First-principles data

Task: estimate the HSE06 result for In3P2As (Pm, #6).
Answer: computed largest gap near EF 0.992 eV and computed HOMO-LUMO energy gap ΔEHL 0.992 eV